Nb8Mo (I4/mmm) by HSE -> formation energy per atom -0.03 eV atom⁻¹
GePb8C (R3m, rhombohedral) by MS-PBEl (remark: doubtful: it includes the strain energy of another functional's geometry) -> formation energy per atom 0.60 eV atom⁻¹
GeTe5 (Cmcm) by rev-vdW-DF2 (remark: doubtful: it includes the strain energy of another functional's geometry) -> formation energy per atom 0.15 eV atom⁻¹
Mg2KBO3F2 (R32, rhombohedral) by SevenNet-l3i5 (machine-learned potential) -> formation energy per atom -2.79 eV atom⁻¹
Ni7PdPtFe3 (Fmmm, orthorhombic), Fmmm order with 100% unlike pairs by r²SCAN -> formation energy per atom -0.15 eV atom⁻¹
InGaAs2 (P3m1) by MACE-MPA-0 (machine-learned potential) -> formation energy per atom -0.27 eV atom⁻¹
Cu5Ge (R32) by MACE-MPA-0 (machine-learned potential) -> formation energy per atom -0.01 eV atom⁻¹
In2Ga2SeTe3 (R3m) by SevenNet-l3i5 (machine-learned potential) -> formation energy per atom -0.29 eV atom⁻¹
Zn4CuIrBa2 (Amm2, orthorhombic) by GGA-PBEsol -> formation energy per atom -0.19 eV atom⁻¹
Mg3La3Pt2Li (P-62m) by GGA-PBEsol -> formation energy per atom -0.58 eV atom⁻¹
SrMnSb2 (P4/nmm) by HSE (remark: doubtful: it includes the strain energy of another functional's geometry) -> formation energy per atom -0.75 eV atom⁻¹
SrHOI (C2/m) by PBEsol+D3(BJ) (remark: doubtful: it includes the strain energy of another functional's geometry) -> formation energy per atom -2.08 eV atom⁻¹
Ga5B3N7As (P3m1) by HSE (remark: doubtful: it includes the strain energy of another functional's geometry) -> formation energy per atom -0.33 eV atom⁻¹
KBaSb (P-62m) by N12 -> formation energy per atom -0.56 eV atom⁻¹
Ir3RhAl4 (P2/m) by RPA@r2SCAN -> formation energy per atom -0.82 eV atom⁻¹
In6AlSb3As4 (R3m) by mBEEF -> formation energy per atom -0.03 eV atom⁻¹
ordered Zr0.5Hf0.5SeTe (P2/m, monoclinic) by DFT-LDA -> formation energy per atom -1.08 eV atom⁻¹
ordered In0.5Al0.5P0.75Sb0.25 (Cm, monoclinic) by GGA-PBEsol -> formation energy per atom -0.28 eV atom⁻¹
ilmenite CdSnO3 (R-3) by GGA-PBEsol -> formation energy per atom -1.52 eV atom⁻¹
MnV (Imma, orthorhombic) by DFT-LDA -> formation energy per atom -0.24 eV atom⁻¹
ZrPt8 (I4/mmm) by SevenNet-l3i5 (machine-learned potential) -> formation energy per atom -0.51 eV atom⁻¹
SnSr2I6 (R-3m, rhombohedral) by rev-vdW-DF2 -> formation energy per atom -1.62 eV atom⁻¹
Cu2CdSnO4 (Imm2) by GGA-PBEsol (remark: not the ground state; doubtful) -> formation energy per atom -0.74 eV atom⁻¹
Ga2Mn2Yb (I4/mmm, tetragonal) by r²SCAN (remark: not the ground state; doubtful) -> formation energy per atom -0.36 eV atom⁻¹
TaVGe (I4/mmm, tetragonal) by DFT-LDA (remark: doubtful: it includes the strain energy of another functional's geometry) -> formation energy per atom -0.14 eV atom⁻¹
ordered PbS0.4Se0.4Te0.2 (C2/m, monoclinic) by r2SCAN+SOC (remark: doubtful: it includes the strain energy of another functional's geometry) -> formation energy per atom -0.52 eV atom⁻¹
Ba2MgS3 (P-3m1) by HSE -> formation energy per atom -1.92 eV atom⁻¹
ordered Ta0.5Nb0.5Pt7 (P-1, triclinic) by r2SCAN+rVV10 (remark: doubtful: it includes the strain energy of another functional's geometry) -> formation energy per atom -0.43 eV atom⁻¹
Pb5Se5O (C2/m, monoclinic) by GGA-PBEsol -> formation energy per atom -0.40 eV atom⁻¹
Ru6NbSi5 (Cmmm, orthorhombic) by GGA-PBEsol -> formation energy per atom -0.61 eV atom⁻¹
GaAgAu4 (Cmmm, orthorhombic) by HSE -> formation energy per atom -0.07 eV atom⁻¹
PtPd3Te6 (R3m, rhombohedral) by HSE (remark: doubtful: it includes the strain energy of another functional's geometry) -> formation energy per atom -0.42 eV atom⁻¹